Computed values

1. amorphous phase of In-Ga-Zn-O with 3:1:1 cation stoichiometry, O atom (of a hydroxyl; neighbours Zn at 1.94 Å (which has 4 O), In at 2.29 Å (5 O), In at 2.33 Å (6 O); H at 0.969 Å; 0.97 Å from the defect) at interstitial H (charge +1; as a hydroxyl; nearest metals Zn at 2.3 Å, Zn at 2.5 Å, In at 2.6 Å, In at 2.8 Å and In at 2.8 Å): HSE06 ΔSCF on r²SCAN geometries (remark: a learned potential made the glass; includes a lasting rearrangement of the glass; without the cell's charged background, about 0.2 eV higher per unit of positive charge) O 1s XPS binding energy shift vs. the mean over O atoms in the defect-free film 1.32 eV
2. chlorinated α-Al$_{2}$O$_{3}$(0001) with 5.1 terminal Cl and 5.1 bridging OH per nm², reaction O-H* + ZrCl4 → O-ZrCl3* + HCl (first ligand exchange), simulation cell of area 1.37 nm²: r²SCAN+rVV10 (remark: this method missed its lab check on barriers; includes a rearrangement after desorption) overall kinetic barrier (largest E$_{later}$ − E$_{earlier}$ over all pairs of states, counting desorption) 1.97 eV
3. 6-atom Mg cluster supported on α-cristobalite SiO$_{2}$(101) with a single-silanol density of 4.9 nm⁻², unreacted with the surface: PBEsol (remark: the same calculation in r2SCAN+rVV10 missed its lab check; may include a change of the surface itself; the flat form isn't level) energy of the heaped or upright form relative to the flat-lying form -0.73 eV
4. HfZrO$_{4}$ in #7, C$_\text{O}$-V$_\text{O}$ associate, polar orthorhombic phase, Hf and Zr in alternate (001) planes, charge +2, at a 3-fold site of O, C1 symmetry, atom: the defect's C, with 1 O, 1 Zr and 2 Hf as neighbours: r²SCAN on-site force constant along the stiffest axis (all other atoms fixed) 27.2 eV/Å², middle eigenvalue of the on-site force-constant matrix with all other atoms held fixed 11.2 eV/Å², on-site force constant along the softest direction (all other atoms fixed) 7.44 eV/Å²
5. adsorbate-free NiAl(110), ordered monolayer of the thiol C12H10S (R-SH → RS* + ½ H2, R = biphenyl-4-yl): optB88-vdW on rev-vdW-DF2 geometries (remark: not checked against measurements; a small difference, which magnifies errors) reaction energy ΔE$_{r}$ per molecule inserted into the monolayer (from 3.46 to 4.33 molecules/nm², negative if downhill) -2.4 eV
6. diffusion of the pair of substitutional S and a vacancy on Al sites along the Σ5 (310)[001] symmetric tilt grain boundary in θ-CuAl2: RPBE (remark: not checked against measurements) diffusion barrier along [001] 1.26 eV
7. Al2La in Fd-3m, antisite disorder, long-range order parameter 0.01, where 1 is ordered and 0 random: PBEsol (remark: the lattice partly rebuilt itself on relaxing; a cell changed shape, which a film might not allow; not fully relaxed) crystal density 4.51 g/cm^3, volumetric strain with respect to the ideal crystal with an equal number of sites (error bar of at least 0.5 percentage points) 8.5 %
8. beta-SiC, Mn$_\text{i}$, RTA at 300 K, q = +2, S = 5/2, n$_{def}$ = 1×10²⁰ cm⁻³, without phonon–carrier scattering: r²SCAN + T-matrix and Boltzmann transport (remark: this method missed its lab check on dopants that give free carriers; the defect's scattering is probably a little low; leaves out scattering by the defect's spin or reorientation; may not be converged in the phonon mesh) upper cutoff frequency for 50% of the cumulative phonon thermal conductivity 2.1 THz, phonon mean free path Λ corresponding to a normalized cumulative thermal conductivity of 50% 2600 nm
9. rhombohedral LaAlO$_{3}$, Co$_\text{i}$, in the lowest-energy configuration along its migration path: HSE06 (remark: rough, as the host's stress is far from linear; a rival form or path lies close; depends on the cell's size; not checked against measurements) defect relaxation volume for q = 0 12.5 Å^3
10. interstitial Rh in Si-rich a-SiN:H (13 at.% H), E$_{F}$ = E$_{CBM}$ − E$_{g}$/2: PBEsol on r²SCAN geometries (remark: not checked against measurements; the glass is a bond-switching model; no lower charge was tried) stable charge state q -1 e
11. monoclinic ZrO$_{2}$ in #14, Os$_\text{Zr}$, charge 0, spin 1, about C1 symmetry, nucleus: O with 1 Os at 2.05 Å and 3 Zr at 2.18 to 2.33 Å, 2.05 Å from the atom with the most spin: PBEsol on HSE06 geometries isotropic hyperfine interaction with the oxygen-17 nucleus -3.88 MHz, anisotropic ¹⁷O hyperfine coupling constant b (A∥ = a + 2b) 3.76 MHz, eQV_zz/h at the ¹⁷O nucleus -2.59 MHz, net spin within the atom's Voronoi cell 0.099 electrons
12. SiO$_{2}$-covered 4H-SiC(1$\bar{1}$00), C atom (bonded to 1 C at 1.55 Å and 3 Si at 1.89 to 1.94 Å; bonded to the added C; 1.3 Å into the 4H-SiC from the interface) at C on Si's site (charge -1; spin moment 1 μB; 2.3 Å into the 4H-SiC from the interface) in a stack: PBEsol ΔSCF on HSE06 geometries (remark: atoms' shifts narrowly missed their lab check; one small model of the interface) initial-state (IS) core-level shift ΔE$_{IS}$ of C 1s, with the mean binding energy inside defect-free 4H-SiC taken as zero 0.07 eV, final-state contribution to the C 1s core-level shift relative to the mean line inside defect-free 4H-SiC 0.16 eV
13. amorphous Si$_{2}$N$_{2}$O with surface concentrations [NH$_{2}$] = 1.7 nm⁻², [OH] = 3.4 nm⁻² and [NH] = 3.4 nm⁻², etch step (*N)(*O)2Si(OH) + H2O(g) → (*N)(*O)Si(OH)2 + *OH (H2O breaking the Si-O back bond, with a neighbouring group of the surface as the proton's relay), Si site with initial Si-O bond lengths of 1.62, 1.63 and 1.63 Å and Si-N of 1.71 Å, cleavage of the 1.63 Å bond, 1.18 nm² surface cell: r²SCAN+rVV10 (remark: not checked against measurements; its edge-sharing tetrahedra may be unusually reactive; one patch of a glass that a learned potential made; one site of one small amorphous model; the surface is metastable, as it has a lower form) product energy relative to the separated reactants 0.03 eV
14. rutile SnO$_{2}$, Y$_\text{Sn}$, charge +1, spin 1, about C2v symmetry, nucleus: Sn with 6 O at 2.00 to 2.16 Å, 2.16 Å from the atom with the most spin, mean of 2 alike: r²SCAN on HSE06 geometries (remark: the isotropic part lacks core polarization) Fermi contact term of the ¹¹⁹Sn hyperfine interaction 70.7 MHz, axial component b of the tin-119 hyperfine tensor (A∥ = A$_{iso}$ + 2b) 2.23 MHz
15. amorphous phase of In-Ga-Zn-O with 3:2:1 cation stoichiometry, In atom (with a share of the trapped electrons; neighbours O at 2.15, 2.21 and 2.22 Å; nearest metal Ga at 2.69 Å; 3.52 Å from the defect) at interstitial H (charge -1; as a hydroxyl; nearest metals Ga at 2.6 Å, Ga at 2.6 Å, In at 2.6 Å, Ga at 2.6 Å and In at 2.7 Å): LAK on r²SCAN geometries (remark: such values missed their lab check, which had only other elements; a learned potential made the glass; it may ionize in a larger cell; metals trap two of the electrons, and in HSE06 such forms are almost never as stable as charge +1) indium-115 quadrupolar coupling C_Q -217 MHz, asymmetry η$_{Q}$ of the quadrupole coupling tensor 0.58
16. metal-ferroelectric-metal stack of (111)-oriented Pca2_1 Hf$_{0.5}$Zr$_{0.5}$O$_{2}$ and Ir(111) electrodes at zero bias, 6 cation planes thick, ordered alloy, fcc Ir strained to fit the film, abrupt single-domain model, polarization counted from cubic fluorite, polarized from bottom to top, with one O vacancy just under cation plane 3 from the bottom (by its place in the cubic fluorite), on a site that is fourfold in the bulk, one per 45 Å², neutral cell: r²SCAN+rVV10 (remark: not checked against measurements; includes a local reversal of the film's polarization; includes a change in the film far from the defect) vacancy creation energy referred to O$_{2}$ at 0 K, with no correction 6.00 eV
17. SnSe$_{2}$/MgBr$_{2}$ heterostructure (SnSe$_{2}$ bottom, MgBr$_{2}$ top), layers parallel, AbC CaB stacking, site letters run upward, cations lowercase and anions uppercase, layers constrained to equal in-plane lattice constants: HSE06-D3(BJ) on r²SCAN+rVV10 geometries (remark: not checked against measurements; sensitive to the layer spacing, which this method didn't relax) total energy relative to the AbC AbC-stacked bilayer 88.11 meV per unit cell
18. gaseous Se(NHMe)(NEtMe)⁺, doublet, cation of: (ethylmethylamido)(methylamido)selenium: ωB97X-D3(BJ) (remark: the ion is at best metastable) shortest Se–N bond length (central atom to ligand) 1.772 angstrom, center-to-ligand d$_{max}$(Se–N) 1.796 angstrom, N–Se–N angle 101 °
19. bare Mo(110) surface, band of the antisymmetric C-H stretch of CH3 bonded to Si (2 modes per cell) at the reacting site before the step Cl* + SiMe3* → SiMe3Cl (earlier: SiMe3Cl dissociates at its bond to Cl), simulation cell of 1.1 nm²: rev-vdW-DF2 (remark: such values missed their lab check in r2SCAN+rVV10) intensity-weighted average harmonic wavenumber 2999 1/cm
20. the reaction CH2CH(O)CCH* + O* → CHCCH(CH)O* + OH* on Ir(100): r²SCAN+rVV10//rev-vdW-DF2 (remark: not checked against measurements) reaction energy relative to isolated adsorbed species, without coadsorbate interactions -0.27 eV
21. single-layer NbOI$_{2}$-type NbOClBr with Cl up and Br down, fixed-lattice uniform reversal: HSE06 on r²SCAN+rVV10 geometries (remark: not checked against measurements; not at this method's own saddle) E$_{b}$ for polarization reversal 38.00 meV per 8-atom cell
22. InP in #216, In substituting for P at the core of the In-core 90° Shockley partial, Burgers vector 1/6⟨112⟩, line along ⟨110⟩, glide plane (111), core structure: glide set, with the double-period reconstruction, one defect per 16.7 Å of line: r²SCAN (remark: not checked against measurements) Fermi level above the bulk VBM at which the defect at the core changes between charge states +1 and 0 0.59 eV, charge transition level ε(+1/0) in the bulk, relative to the VBM 0.49 eV, charge transition level ε(0/-1) in the bulk, relative to the VBM 0.75 eV
23. SiH$_{3}$CH$_{3}$* → SiH$_{2}$CH$_{3}$* + H* on the Si-terminated NbSi$_{2}$(10$\bar{1}$2) surface with 3.9 N(CH$_{3}$)$_{2}$/nm² preadsorbed, A = 1.53 nm²: r²SCAN+rVV10//rev-vdW-DF2 (remark: the same calculation in rev-vdW-DF2 missed its lab check on clean surfaces' barriers; the surface itself rearranges; the layer rearranges into a higher form than its reference, and a lower one may exist) reverse E$_{a}$ relative to isolated adsorbed products 1.09 eV
24. Ge in #227, ordered alloy with Mg substituting for 1 of 16 Ge atoms, F$\bar{4}$3m Ge$_{15}$Mg cell, zero net charge, [111] tensile loading, transverse and shear stresses relaxed: r²SCAN transverse strain ε$_{⊥}$ orthogonal to [1$\bar{1}$0] and the load under an applied tensile strain of 15% -2.6 %, transverse strain ε$_{⊥}$ orthogonal to [1$\bar{1}$0] and the load under an applied tensile strain of 17.5% -2.8 %, transverse strain ε$_{⊥}$ orthogonal to [1$\bar{1}$0] and the load under an applied tensile strain of 20% -3.0 %
25. Ag in #225, Cl$_\text{i}$, in equilibrium with HCl and H$_{2}$ at 1 bar each, compound phases excluded: r²SCAN+rVV10 on rescaled r²SCAN geometries (remark: not checked against measurements) log₁₀ solubility of Cl (Cl/host atomic ratio) at 100 °C -45.5, log₁₀ solubility of Cl (Cl/host atomic ratio) at 400 °C -27.4, log₁₀ solubility of Cl (Cl/host atomic ratio) at 800 °C -18.9
26. TiSi in #62, Mg$_\text{Si}$: optB86b-vdW on r²SCAN geometries (remark: not checked against measurements) heat of solution of magnesium (references: bulk Mg and bulk Si) 2.62 eV
27. one additional S atom incorporated in an amorphous Ru$_{50}$Ta$_{50}$ matrix, in one cell, at the highest saddle of the easiest endless path, with nearby atoms Ru 2.15, Ru 2.21, Ta 2.37, Ru 2.38, Ta 2.52, Ta 2.55, Ta 2.71 Å away: r²SCAN (remark: a learned potential made the glass; no mode is imaginary here, as the unstable one also moves the host) vibrational frequency ν$_{min}$ of S (lowest of 3 modes, fixed host) 287 1/cm, middle of the three S normal-mode frequencies in a rigid host 340 1/cm, vibration frequency of the stiffest of the three sulfur modes in a static host 502 1/cm
28. amorphous phase of In-Ga-Zn-O with 1:4:1 cation stoichiometry, Ga atom (bonded to 4 O; 4.00 Å from the defect) at an O vacancy holding one H (charge +1; as H on metal; the missing O was bonded to 1 In, 1 Ga and 2 Zn; nearest metals Zn at 1.9 Å, Zn at 1.9 Å, In at 2.2 Å, Ga at 2.5 Å and Ga at 3.6 Å): r²SCAN (remark: such values missed their lab check; a learned potential made the glass) C_Q(⁷¹Ga) 7.8 MHz, asymmetry η$_{Q}$ of the quadrupole coupling tensor 0.51
29. w-Ga$_{0.67}$Sc$_{0.33}$N(0001) capacitor (Pd(111) electrodes, shorted, V = 0), 8 cation layers, chemically ordered alloy with zigzag chains of the minority cation, face-centered cubic Pd strained to fit the film, sharp single-domain model, interface from which the polarization points away: r²SCAN+rVV10 (remark: not checked against measurements) areal density of Ga(film)–Pd(electrode) contacts 21.1 per nm², minimum distance between Ga in the film and Pd in the electrode 3.05 angstrom, average contact length d$_{avg}$ from gallium in the film to palladium in the electrode 3.07 angstrom
30. Aurivillius-phase SrBi$_{2}$Ta$_{2}$O$_{9}$ in #36, Ba$_\text{Sr}$: DD-RSH-CAM (remark: this charge state isn't settled) nearest-neighbour Ba–O distance, charge state +2 2.58 angstrom, magnitude of the Ba displacement from its lattice site for defect charge +2 0.08 angstrom, nearest-neighbour Ba–O distance, charge state +1 2.64 angstrom, magnitude of the Ba displacement from its lattice site for defect charge +1 0.05 angstrom, nearest-neighbour Ba–O distance, charge state 0 2.62 angstrom, magnitude of the Ba displacement from its lattice site for defect charge 0 0.02 angstrom
31. monoclinic HfO$_{2}$ in #14, Si$_\text{Hf}$-W$_\text{Hf}$ associate, spin magnetic moments of 1 and 2 μB in charge states -1 and -2, respectively, metastable in charge state -1: HSE06 (remark: may be a broken-symmetry spin state; the host also self-traps holes; such values missed their lab check) free-to-bound emission linewidth at 0 K (hole capture in charge state -2) 0.49 eV
32. amorphous In-Zn oxide (In:Zn = 2:1), O atom (of those within 4 Å) whose 1s level changes most at an O vacancy (charge 0): r²SCAN with half a core hole (remark: such values missed their lab check; a learned potential made the glass; some sites may ionize in a larger cell; some sites aren't minima in HSE06; some sites include a lasting rearrangement of the glass) mean O K-edge absorption onset over 23 sites (cross-section threshold 0.25 Mb, 1 eV broadening, calibrated to the measured ZnO peak) 530.84 eV, minimum O K-edge absorption onset over 23 sites (cross-section threshold 0.25 Mb, 1 eV broadening, calibrated to the measured ZnO peak) 529.60 eV, highest O K-edge XAS onset energy among 23 sites (at a cross section of 0.25 Mb, broadened by 1 eV, aligned to the experimental ZnO peak) 532.12 eV, O K-edge onset std. dev. (1σ, 23 sites) 0.52 eV, O K-edge onset for O bonded to 3 In (σ = 0.25 Mb, 1 eV broadening, calibrated to expt. ZnO peak, avg. of 7 sites) 530.40 eV, average O K-edge NEXAFS onset energy (6 sites each bonded to 3 In and 1 Zn, 0.25 Mb cross-section criterion, 1 eV broadening, aligned using the experimental ZnO peak) 531.35 eV